Simulation summary

LDA run on Mo2NbReS8, sheet (remark: doubtful: it includes the strain energy of another functional's geometry) finished: mixing energy relative to isostructural MoReS4 and MoNbS4 sheets = -131.2 meV per atom